Crystal & Space group & Case & Functional & Computed band gap [eV] \\
\hline
tetragonal Na4K3RbS4 & I4mm, #107 & +3.6% shear strain between [100] and [001] & HSE & 3.48 \\